{"formula": "isolated slab with 8 metal-atom layers built from bulk ferroelectric Pca21 ZrO2 in the (001) orientation", "case": "polar along c, F⁻ addition (positive face) paired with O-to-F exchange (negative face), 1 of each per cell, in-plane area 27 Å²", "xc": "r2SCAN+rVV10", "remark": "not checked against measurements", "average M–F_2c bond length on the negative polar face [Å]": 2.15, "average Bader charge of 2-fold cation-coordinated fluorine at the negatively polarized surface [e]": -0.77, "average M–O_2c bond length on the negative polar face [Å]": 1.99, "average Bader charge of 2-fold cation-coordinated oxygen at the negatively polarized surface [e]": -1.20, "average M–O_3c bond length on the negative polar face [Å]": 2.18, "average Bader charge of 3-fold cation-coordinated oxygen at the negatively polarized surface [e]": -1.35}
{"formula": "a free-standing (111) film of 5 cation layers cut from polar orthorhombic (Pca21) Hf0.5Zr0.5O2", "case": "polar axis c, Hf and Zr in alternate planes, 1×2 cell, with 3 × (F⁻ added on the positive face and O replaced by F on the negative face) per 91 Å² cell", "xc": "r2SCAN+rVV10", "remark": "not checked against measurements", "average M–F_2c bond length on the negative polar face [Å]": 2.17, "average Bader charge of 2-fold cation-coordinated fluorine at the negatively polarized surface [e]": -0.78, "average M–O_2c bond length on the negative polar face [Å]": 2.00, "average Bader charge of 2-fold cation-coordinated oxygen at the negatively polarized surface [e]": -1.27, "average M–O_3c bond length on the negative polar face [Å]": 2.15, "average Bader charge of 3-fold cation-coordinated oxygen at the negatively polarized surface [e]": -1.33}